1. Ir2 Li1 Tb2 (space group #71): PBEsol with Hubbard-I f levels theoretical gap in the Hubbard-I limit, where it is zero or a 4f level sets it 0.00 eV
2. Ga2 Te3 Tm1 (space group #71): PBEsol with Hubbard-I f levels theoretical gap in the Hubbard-I limit, where it is zero or a 4f level sets it 0.00 eV